First-principles data

r2SCAN gives Ca2Pd3Ga2 intermetallic (C2/m, #12) an interband ε2 (3 eV) of 8.5 and an interband ε2 (5 eV) of 4.4.
r2SCAN+rVV10 gives SrPdAgSb2 (strontium palladium silver antimonide) (I-4m2, #119) an absorption of a small sphere in water (400 to 700 nm) of 16 μm²/μm³ and an absorption of a small sphere in water (700 to 1350 nm) of 9.2 μm²/μm³.